According to r²SCAN+rVV10, the band of the Ru-O stretch of O bonded to three Ru and Si (one mode per cell) at the reacting site after the step SiMe3(NMe2) → SiMe3* + NMe2* on Ru(0001) covered by a quarter monolayer of hcp-hollow O in a (2×2) structure (cell covering 1.0 square nanometres) (remark: not checked against measurements; the product may have lower forms) has an infrared intensity (per cell, field normal to the surface) of 0.0 km/mol. According to r²SCAN molecular dynamics, one impact of a neutral 50 eV Ar atom on reconstructed, unterminated β-Si3N4(0001) slab (normally incident, aimed 0.67 Å from N at depth 0.5 Å and 1.64 Å from Si at depth 0.9 Å, substrate temperature 0 K, depths relative to the highest substrate atom, negative above it) (remark: one trajectory, not a mean) has a distance from the projectile to its nearest atom (at 31.3 fs) of 2.05 Å, a distance from the projectile to its nearest atom (at 58.4 fs) of 1.99 Å, a distance from the projectile to its nearest atom (at 127.4 fs) of 2.62 Å, a distance from the projectile to its nearest atom (at 168.5 fs) of 2.59 Å and a distance from the projectile to its nearest atom (at 207.4 fs) of 3.95 Å.